Calculated properties

Formula; Symmetry; Functional; Result; measured
orthorhombic scandium titanium silicide ScTi2Si6; Cmcm, orthorhombic; r²SCAN; computed band gap 0.0 eV; -
tetragonal GeV2O7; P-42_1m, tetragonal; r2SCAN+rVV10; "hole self-trapping energy 0.61 eV; self-trapped hole level depth 1.79 eV"; -
monoclinic Co-Ni compound CoNi9; P2_1, monoclinic; r²SCAN; formation enthalpy 0.0 eV per atom; -
monoclinic Sr6TiSi5O18; C2, monoclinic; r2SCAN+rVV10; formation enthalpy -3.3 eV per atom; -
zincblende BeO; -; r²SCAN; net magnetic moment μ 0.0 Bohr magnetons per atom; -
orthorhombic Na2Si2O5; Pbcm, orthorhombic; r²SCAN; "mass density 2.38 g/cc; energy relative to competing phases 14 meV/atom; crystal binding energy relative to isolated atoms 5.57 eV per atom"; Na2Si2O5 (β, P21/c): density = 2.567 g/cm³ (X-ray density, X-ray diffraction)
trigonal sodium aluminum oxide Na3AlO2; P-3m1, trigonal; r²SCAN; net magnetic moment μ 0.0 Bohr magnetons per atom; -
(201)-oriented monoclinic copper magnesium nickel oxide Cu4Mg4NiO9 surface; Cm, monoclinic; r²SCAN; surface energy per unit area 0.9 J/m2; -
triclinic Rb4Sr2ZrNbO7N; P1, triclinic; DD-RSH-CAM with spin-orbit coupling; computed band gap 5.6 eV; -
trigonal Ir-Be-Al compound Ir3Be2Al; P-3m1, trigonal; r²SCAN; "mass density 14.64 g/cc; energy relative to competing phases 30 meV/atom; crystal binding energy relative to isolated atoms 6.16 eV per atom; Fermi-level density of states 0.37 per eV per atom"; -
SiHSF; Pm; r2SCAN+rVV10; "mass density 1.97 g/cc; crystal binding energy relative to isolated atoms 4.11 eV per atom"; -
hexagonal NaGeP; P6_3mc, hexagonal; r²SCAN; net magnetic moment μ 0.0 Bohr magnetons per atom; -